First-principles data

We ran r²SCAN on HSE06 geometries on Zr on Al's site next to interstitial N in wurtzite AlN (P63mc) (charge +1, spin 1/2, about C1 symmetry, nucleus: Al with 4 N at 1.86 to 1.91 Å, 2.42 Å from the atom with the most spin) (remark: the isotropic part lacks core polarization) and found that its isotropic ²⁷Al hyperfine coupling a is 40.0 MHz and its axial ²⁷Al hyperfine coupling b (A∥ = a + 2b) is 5.32 MHz.